First-principles data

We ran transition-state theory on HSE06-D3(BJ)//r2SCAN+rVV10 on the reaction HfCl4 → HfCl3* + Cl* at a full inhibitor layer of pinacolborane (bound by HBpin + H* → BC6H12O2* + H2; 3.3 per nm²), less one molecule per cell, on amorphous HfO2 with 6.7 OH/nm² (10 Pa gas pressure, 1.19 nm² cell) (remark: not checked against measurements; from a constrained structure, not a true saddle; one patch of a glass that a learned potential made; the product can fall back, so it assumes a further step that takes 1 s; the top may be a constrained point on the way into the layer; with estimated vibrations) and found that its base-10 logarithm of the per-site net rate in s⁻¹ at 150 °C, assuming no competing reactions is 2.7, its base-10 logarithm of the per-site net rate in s⁻¹ at 250 °C, assuming no competing reactions is -0.4 and its base-10 logarithm of the per-site net rate in s⁻¹ at 350 °C, assuming no competing reactions is -2.4.

We ran transition-state theory on rev-vdW-DF2//r2SCAN+rVV10 on the reaction O-H* + RuCpEt(CO)2 → O-Ru(C5H5)(CO)2* + C2H6 (RuCpEt(CO)2 = dicarbonyl(cyclopentadienyl)(ethyl)ruthenium) at a full inhibitor layer of acetic acid (bound by AcOH + OH* → C2H3O2* + H2O; 3.4 per nm²) on amorphous SiO2 with 4.1 OH per nm² (1.45 nm² cell, gas at 10 Pa) (remark: not checked against measurements; a higher saddle may lie on the way; a spectator ligand has slipped on or left its metal; an unconfirmed saddle; one patch of a glass that a learned potential made; the separated products may be too high; the slab has a lower form; with estimated vibrations) and found that its base-10 logarithm of the per-site net rate in s⁻¹ at 150 °C, assuming no competing reactions is -32.7, its base-10 logarithm of the per-site net rate in s⁻¹ at 250 °C, assuming no competing reactions is -26.7 and its base-10 logarithm of the per-site net rate in s⁻¹ at 350 °C, assuming no competing reactions is -22.6.

When the reaction C4H11OSi* → CH3* + C3H8OSi* at a full inhibitor layer of methoxytrimethylsilane (bound by SiMe3(OMe) → SiC4H11O* + ½ H2; 2.7 per nm²) on bare W(110) (1.48 nm² cell) is calculated with transition-state theory on rev-vdW-DF2//r2SCAN+rVV10 (remark: r2SCAN+rVV10 missed its lab check on layers' densities and losses; other bonds change too; some of the layer's molecules broke further as it was packed; the products may lie far above their lowest places; with estimated vibrations), the base-10 logarithm of the per-site net rate in s⁻¹ at 150 °C, assuming no competing reactions is 1.4, the base-10 logarithm of the per-site net rate in s⁻¹ at 250 °C, assuming no competing reactions is 3.6, the base-10 logarithm of the per-site net rate in s⁻¹ at 350 °C, assuming no competing reactions is 5.1 and the base-10 logarithm of the per-site net rate in s⁻¹ at 450 °C, assuming no competing reactions is 6.2.

We ran transition-state theory on optB88-vdW//r2SCAN+rVV10 on the reaction MoO2(acac)2 → C10H13MoO6* + H* (by C-H scission, on the surface's metal atoms; MoO2(acac)2 = bis(acetylacetonato)dioxomolybdenum) on TiN (100), bare (10 Pa gas pressure, 1.78 nm² cell) (remark: r2SCAN+rVV10 missed its lab check on sticking probabilities; assumes that the H is carried off; crowded by its periodic images; the adsorbed molecule has a nearly broken bond; with estimated vibrations) and found that its base-10 logarithm of the per-site net rate in s⁻¹ at 150 °C, assuming no competing reactions is -0.3, its base-10 logarithm of the per-site net rate in s⁻¹ at 250 °C, assuming no competing reactions is 2.1, its base-10 logarithm of the per-site net rate in s⁻¹ at 350 °C, assuming no competing reactions is 3.5 and its base-10 logarithm of the per-site net rate in s⁻¹ at 450 °C, assuming no competing reactions is 4.0.

We ran transition-state theory on rev-vdW-DF2//r2SCAN+rVV10 on the reaction [C2H3O2]* + Ru(acac)3 → acac* + [C2H3O2]Ru(acac)2* (Ru(acac)3 = tris(acetylacetonato)ruthenium) at a full inhibitor layer of acetic acid (bound by AcOH → C2H3O2* + ½ H2; 7.6 per nm²), less one molecule per cell, on bare ruthenium(0001) (10 Pa gas pressure, 1.57 nm² cell) (remark: not checked against measurements; from a constrained structure, not a true saddle; its electronic state is in doubt; the final products' energy is unknown; with estimated vibrations) and found that its base-10 logarithm of the per-site net rate in s⁻¹ at 150 °C, assuming no competing reactions is -68.2, its base-10 logarithm of the per-site net rate in s⁻¹ at 250 °C, assuming no competing reactions is -56.6 and its base-10 logarithm of the per-site net rate in s⁻¹ at 350 °C, assuming no competing reactions is -48.6.